Calculated properties

* Ga2AlN3 (space group Imm2): r2SCAN longest Al bond length in the first coordination shell 1.895 angstrom
* InGaMgO4 (space group R3m): PBE (remark: without LO-TO splitting) highest-frequency Γ mode without LO–TO splitting 624 1/cm
* Fe<sub>3</sub>TeO<sub>6</sub> (space group R3, No. 146): r2SCAN (remark: doubtful: two programs disagree under PBEsol) mean bond length between the Te site and its 3 nearest neighbours 2.085 angstrom
* LuGaAl<sub>2</sub>O<sub>6</sub> (lutetium gallium aluminum oxide) (space group C2/m, No. 12): SevenNet-0+D3(BJ) (machine-learned potential) (remark: without LO-TO splitting) highest-frequency Γ mode without LO–TO splitting 863 1/cm